Computed values

| Formula | Symmetry | Theory | Mean atomic volume [Å3/atom] |
|---|---|---|---|
| rhombohedral PaPuO4 | R-3m, No. 166 | r2SCAN | 13.6 |